Simulation summary

An O atom (bonded to 3 In and 1 Ga; 3.51 Å from the defect) at interstitial H (charge +1; as a hydroxyl; nearest metals In at 2.6 Å, Zn at 2.6 Å, In at 2.7 Å, In at 2.8 Å and Ga at 3.2 Å) in amorphous 4:1:1 indium-gallium-zinc oxide was studied in HSE06 on r²SCAN geometries (remark: such values missed their lab check; a learned potential made the glass), where its ¹⁷O QCC (C_Q) equals -2.96 MHz.
the reaction [SbCl(OH)2] + H2O ⇌ [SbCl(OH)3]⁻ + H⁺ in aqueous solution was studied in ωB97M-V/SMD//B3LYP-D4 with 12 explicit outer waters plus a DLPNO-CCSD(T) correction found without them (remark: the same calculation in ωB97M-V/SMD missed its lab check; the method's mean absolute error on like measurements is 1.9 log units), where its pKa value at 25 °C equals 3.1.
interstitial H in a stack of monoclinic HfO2(010) between TiN(001) electrodes with 7.5 more O per nm² (6.6 Å from the electrode's outer plane at interface 1, in the monoclinic HfO2, 9.4×10¹³ per cm²) was studied in DFT-r2SCAN (remark: one site in one model; only one void was searched; not checked against measurements), where its defect formation energy, E_F set by the metal electrode, μ from the total energy of the H2 molecule equals 0.81 eV.
the gas-phase dissociative electron attachment e⁻ + AsEt → As⁻ + C2H5 was studied in r²SCAN-D4//ωB97X-D3(BJ) (remark: not checked against measurements), where its thermochemical threshold E_th(0 K) equals 1.32 eV.
single Bi atom on freestanding 1H-NbS2 monolayer with one S vacancy in the top S layer was studied in RPBE on rev-vdW-DF2 geometries (remark: the same calculation in r2SCAN+rVV10 missed its lab check), where its E_ads at the most favorable site, referenced to the isolated atom, positive for binding equals 2.07 eV, its energy at the penetration transition state, referenced to the free atom equals 2.46 eV, its most favourable site energy, adatom on the perfect sheet taken as zero equals -0.17 eV and its energy of the penetration transition state referenced to the adatom on the pristine sheet equals 4.37 eV.
Ru diffusing by the vacancy mechanism in W2C (space group P-31m) (on the W sublattice, in a pair with one W vacancy) was studied in DFT-r2SCAN (remark: this method missed its lab check), where its activation energy of diffusion at a fixed vacancy concentration equals 2.60 eV.
An Al atom (in C6H19AlHfN3O2; bonded to 2 O, and to 2 O of the surface) of the adsorbed product of the step Al-O-H* + Hf(NMe2)4 → Al-O-Hf(NMe2)3* + HNMe2 (earlier: AlMe3 monomer binds at O-H and loses Me as CH4, then H2O replaces the grafted group's Me with OH, releasing CH4 (twice)) on α-cristobalite SiO2(101) with 4.9 single silanols per nm² (coverage 0.61 per nm²) was studied in HSE06 ΔSCF on r²SCAN+rVV10 geometries (remark: not checked against measurements; the product may have lower forms), where its aluminum 2p3/2 core-electron binding energy shift (ΔCEBE) from Al bonded to 3 C in an isolated Al(CH₃)₃ molecule equals 0.69 eV.
Within DFT-r2SCAN, non-polar orthorhombic (Pbcn) HfO2 with Al on 12.5% of the cation sites and compensating vacancies on 3.12% of the O sites, with the dopants filling adjacent cation planes in turn, normal to the polar phase's c axis (stress-free, Hf28Al4O62 cell) (remark: not checked against measurements) is found to have an energy difference from the polar Pca2_1 phase, E − E(Pca2_1) of 11.3 meV per formula unit.
Within ωB97M-V//r²SCAN+rVV10, 1,3-dimethylimidazol-2-ylidene adsorbed on Si(100)-(2×1), with one OH and one H on each dimer, and every OH on the same side of the row (coverage 0.85 per nm², reacted: C5H9N2 (with H from the surface, unbound)) (remark: not checked against measurements; other products may be lower) is found to have an adsorption energy of the reacted state relative to the gas-phase molecule (negative if exothermic) of -1.10 eV.
Within DFT-PBEsol, Ruddlesden-Popper Sr4Ti3O10 ((001) film at +2% biaxial strain, space group Aea2, the ideal Ruddlesden-Popper cell's axes a ≤ b) (remark: the same calculation in r2SCAN+rVV10 missed its lab check; the cell is polar, so this may be a frozen ferroelectric's response; r2SCAN+rVV10 missed a lab check of how strain shifts anatase's soft mode) is found to have an a-axis soft-mode frequency of 124 1/cm, a b-axis soft-mode frequency of 124 1/cm, a frequency of the soft mode polarized along c of 173 1/cm, a fraction of the a-axis ionic permittivity due to the soft mode of 0.30, a Δε_soft/ε_ion along b of 0.30 and a soft-mode dielectric strength normalised to the sum over all polar phonons (E ∥ c) of 0.27.
an isolated pair of neutral As and Lu atoms (lowest electronic state found, the interaction energy over the bare nuclei's repulsion) was studied in scalar-relativistic r²SCAN (remark: not checked against measurements), where its Coulomb screening function at an internuclear distance of 0.8 Å equals 0.0112, its Coulomb screening function at an internuclear distance of 0.9 Å equals 0.00771, its Coulomb screening function at an internuclear distance of 1 Å equals 0.00538, its Coulomb screening function at an internuclear distance of 1.1 Å equals 0.00375, its Coulomb screening function at an internuclear distance of 1.2 Å equals 0.00261 and its Coulomb screening function at an internuclear distance of 1.3 Å equals 0.00181.
The reaction As-Se + H2O → As-OH + H-Se of one molecule with one As-Se bond in amorphous As2Se3 (at one 2.52 Å bond picked for a low transition state, with the attacked As bonded to 3 Se, and the leaving Se to 2 As at an angle of 87° to the bond) was studied in transition-state theory on r²SCAN+rVV10 (remark: not checked against measurements; a learned potential made the glass; no tunnelling or back reaction), where its decadic logarithm of the kinetic prefactor in s⁻¹ with the zero-point vibrational term at 25 °C equals 14.0, its log10 of the reaction rate constant k in s⁻¹ at 400 °C, starting from the molecular precursor state beside the bond equals 7.8, its decadic logarithm of the kinetic prefactor in s⁻¹ with the zero-point vibrational term at 400 °C equals 12.6, its log10 of the reaction rate constant k in s⁻¹ at 900 °C, starting from the molecular precursor state beside the bond equals 9.4 and its decadic logarithm of the kinetic prefactor in s⁻¹ with the zero-point vibrational term at 900 °C equals 12.2.
Within B2GP-PLYP-D3(BJ)//ωB97X-D3(BJ), gaseous HfO(OH)2 (name: dihydroxooxohafnium) (remark: not checked against measurements) is found to have a VIE of 10.38 eV, an adiabatic ionization energy of 9.27 eV, a vertical electron affinity EA_v of 1.22 eV, an EA_adiab of 1.36 eV and an anion VDE of 1.46 eV.
An F atom (in a molecule with no bond to the surface; bonded to H; accepting an H bond from N, donating an H bond to N) of intact adsorbed HF on Si3N4(0001) (β phase, NH2: 6.0 nm⁻², NH: 6.0 nm⁻²) (adsorption density 0.67 nm⁻²) was studied in r²SCAN ΔSCF on r²SCAN+rVV10 geometries (remark: not checked against measurements), where its F 1s binding energy shift relative to F bonded to H in gas-phase HF equals -5.36 eV, its initial-state contribution to the fluorine 1s chemical shift from fluorine bonded to hydrogen in HF vapour equals -2.60 eV and its screening term in ΔE_B(F 1s) relative to H-bound F in HF(g) equals -2.76 eV.
The reaction C2H2N3* + H* → triazole at a full inhibitor layer of 1,2,4-triazole (bound by triazole + OH* → C2H2N3* + H2O; 4.2 per nm²) on a-HfO2 with a surface OH coverage of 6.7 per nm² (A = 1.19 nm² per cell) was studied in rev-vdW-DF2//r²SCAN+rVV10 (remark: r2SCAN+rVV10 missed its lab check on layers' densities and losses; one patch of a glass that a learned potential made; other bonds change too), where its E_a equals 1.07 eV, its energy change of reaction, with the products still adsorbed equals 0.20 eV, its reaction energy to the separated products equals 1.60 eV and its gaseous product desorption energy equals 1.41 eV.
Within ωB97X-D3(BJ), gaseous Fe(dmbd) (name: (2,3-dimethylbutadiene)iron) is found to have a minimum Fe–C distance between central atom and ligand of 2.035 Å and a longest center-to-ligand Fe–C distance of 2.301 Å.